DFT results

Zr3Fe2Rh in P4/mmm, neutral rhodium-site vacancy, periodic cell with 24 atoms
functional: r²SCAN
average outward movement of the atoms coordinating the defect site: -0.030 angstrom
largest displacement of a host atom: 0.041 angstrom

Na2AuSn3 in P63/mmc, neutral Sn-on-Au antisite, 24-atom cell
functional: r²SCAN
average outward movement of the atoms coordinating the defect site: 0.121 angstrom
largest displacement of a host atom: 0.188 angstrom

Rh3CoGa4 in P4/mmm, neutral cobalt-site vacancy, periodic cell with 32 atoms
functional: GGA-PBEsol
average outward movement of the atoms coordinating the defect site: -0.060 angstrom
largest displacement of a host atom: 0.060 angstrom

Sn5Ge4Si3 in Pm, neutral germanium-site vacancy (next to 2 Si and 2 Sn), periodic cell with 24 atoms
functional: r²SCAN
average outward movement of the atoms coordinating the defect site: -0.479 angstrom
largest displacement of a host atom: 2.084 angstrom

CuIn5S4Se4 in P-42m, neutral In vacancy (next to 4 Se), 28-atom cell
functional: r²SCAN
average outward movement of the atoms coordinating the defect site: -0.520 angstrom
largest displacement of a host atom: 0.638 angstrom

Ti6PtAu in Pm-3, neutral gold-site vacancy, periodic cell with 32 atoms
functional: r²SCAN
average outward movement of the atoms coordinating the defect site: 0.029 angstrom
largest displacement of a host atom: 0.031 angstrom

orthorhombic beryllium silicon nitride, neutral nitrogen-site vacancy (site 2 of 2), periodic cell with 32 atoms
functional: r²SCAN
average outward movement of the atoms coordinating the defect site: 0.050 angstrom
largest displacement of a host atom: 0.204 angstrom

Ca2Ga2Al5 in P4/mmm, neutral gallium-on-aluminum antisite defect (10-fold site), periodic cell with 36 atoms
functional: r²SCAN
average outward movement of the atoms coordinating the defect site: 0.027 angstrom
largest displacement of a host atom: 0.144 angstrom

Ba2OsH6 in Fm-3m, neutral osmium-site vacancy, periodic cell with 36 atoms
functional: r²SCAN
average outward movement of the atoms coordinating the defect site: 0.438 angstrom
largest displacement of a host atom: 0.438 angstrom

Cd5HgSe4Te2 in P3m1, neutral Te vacancy (next to 4 Cd), 36-atom cell
functional: r²SCAN
average outward movement of the atoms coordinating the defect site: -0.397 angstrom
largest displacement of a host atom: 0.709 angstrom

RbInMo2O8 in P-3m1, neutral Mo vacancy, 36-atom cell
functional: r²SCAN
average outward movement of the atoms coordinating the defect site: -0.423 angstrom
largest displacement of a host atom: 0.991 angstrom

In4Ga3Sb7 in Imm2, neutral Ga vacancy (site 2 of 3), 28-atom cell
functional: r²SCAN
average outward movement of the atoms coordinating the defect site: -0.244 angstrom
largest displacement of a host atom: 0.288 angstrom

HfGeO4 in Cmmm, neutral Hf-on-Ge antisite, 24-atom cell
functional: r²SCAN
average outward movement of the atoms coordinating the defect site: 0.123 angstrom
largest displacement of a host atom: 0.150 angstrom

NiAg2Cu5 in Pmmm, neutral nickel-site vacancy, periodic cell with 32 atoms
functional: r²SCAN
average outward movement of the atoms coordinating the defect site: 0.015 angstrom
largest displacement of a host atom: 0.090 angstrom

Ta2MnSe4 in P-1, neutral selenium-site vacancy (4-fold site), periodic cell with 28 atoms
functional: GGA-PBEsol
average outward movement of the atoms coordinating the defect site: -0.043 angstrom
largest displacement of a host atom: 0.091 angstrom

inverse Heusler Mn2CoSb, neutral manganese-on-cobalt antisite defect, periodic cell with 32 atoms
functional: r²SCAN
remark: doubtful: the cell may not be fully relaxed
average outward movement of the atoms coordinating the defect site: 0.069 angstrom
largest displacement of a host atom: 0.105 angstrom